Calculated properties

At the r2SCAN level, γ′-Fe4C (space group Pm-3m) (spins ferromagnetic) shows a magnetic moment of 2.1 μ_B/atom.